| compound | symmetry | theory | density [g/cm³] | energy above competing phases [meV/atom] | cohesive energy [eV/atom] | states at Fermi level [per eV per atom] |
|---|---|---|---|---|---|---|
| AlSn3Sb3 | P3m1 | r2SCAN+rVV10 | 6.10 | 17 | 3.28 | 0.27 |